First-principles data

At the RPBE level, the Al surface vacancy on Al/Zr-terminated L1_2-Al3Zr(111) (bulk-terminated surface) (remark: not checked against measurements) shows an effective formation energy (against the bulk, stoichiometric crystal at 300 °C) of 1.63 eV.
At the RPBE level, Au_Al-V_Al pair in AuAl (space group P2_1/m) (unit cell angle β = 92°) (remark: the same calculation in r2SCAN missed its lab check on diffusion in compounds) shows an effective formation energy (stoichiometric crystal at 300 °C) of 1.64 eV.